Calculations on Ca substituting for La (site 2 of 2) in La6PSb5 (space group C2/m) (1 in 18) with GGA-PBEsol (remark: doubtful) yield an electronic DOS in a window of about ±0.4 eV centered on the Fermi energy of 0.350 states/eV per atom.
Calculations on Au7AgGa2Sb2 (space group I4/mmm) with HISS yield an electronic DOS in a window of about ±0.4 eV centered on the Fermi energy of 0.320 states/eV per atom.
With SOGGA, we obtain for the point defect Ta_Mo in Nb2MoSi2 (space group P4/mbm) (1/6 substitution) an electronic DOS in a window of about ±0.4 eV centered on the Fermi energy of 0.612 states/eV per atom.
With GGA-PBEsol, we obtain for the neutral point defect Rh_Ni in LaRhNiGa2 (space group P4/nmm) (cell size N_atoms = 30) an electronic DOS in a window of about ±0.4 eV centered on the Fermi energy of 0.591 states/eV per atom.